Computed values

ordered Sc0.8In0.2N(100) (C2/m), film thickness 13.8 Å by DFT (PBEsol) => vacuum work function 3.46 eV
ZrAgZnC2 (I-4m2), (100) surface, 4.1 Å film by r2SCAN+D3(BJ)-ATM => vacuum work function 3.39 eV
NbTiC2(10-10) (R-3m), film thickness 4.5 Å by r2SCAN+rVV10 => vacuum work function 4.27 eV
W2NbTaO8(010) (Cmmm), film thickness 3.5 Å by DFT-LDA => vacuum work function 5.20 eV
YMoSe3 (P3m1), sheet, 1 layer by DFT-LDA (remark: doubtful) => vacuum work function 6.11 eV
tetragonal titanium hydride(101), film thickness 5.1 Å by DFT (r2SCAN) => vacuum work function 4.09 eV
InSc5N6(100) (C2/m), film thickness 4.8 Å by DFT (PBE) => vacuum work function 3.05 eV
ordered Hf0.5Ti0.5Si2(110) (F222), film thickness 8.5 Å by DFT (PBE) => vacuum work function 4.09 eV
Li2GaPTe (P4/mmm), (110) surface, 10.1 Å film by DFT (PBEsol) => vacuum work function 4.58 eV
VCoSi (Pnma), (010) surface, 3.5 Å film by DFT (PBE) => vacuum work function 4.65 eV
IrNbSi(001) (Pnma), film thickness 3.6 Å by DFT-LDA => vacuum work function 4.34 eV
L11 CuNi(11-20), film thickness 7.4 Å by optB88-vdW => vacuum work function 4.38 eV
SrGa4 (I4/mmm), (100) surface, 6.6 Å film by PBE+D3(BJ) => vacuum work function 3.91 eV
PtNiAl3 (P3m1), (11-20) surface, 8.3 Å film by DFT-LDA => vacuum work function 4.92 eV
rock salt zirconium nitride(001) (Fm-3m), film thickness 15.9 Å by optB88-vdW => vacuum work function 2.28 eV; vs lab value: ZrN (Fm-3m): work function 3.9 eV
B1 lanthanum monotelluride(001), film thickness 16.2 Å by PBE+SOC => vacuum work function 2.90 eV